Computed values

Calculations on Zn-doped InSb (F-43m, 2.3×10²⁰ cm⁻³, 1.56% of In sites substituted) (periodically arranged neutral impurities, cell dimensions from r2SCAN+rVV10 for the undoped crystal, no spin-orbit interaction) with DFT (r2SCAN) (remark: not checked against measurements) yield a number of free holes per dopant of 1.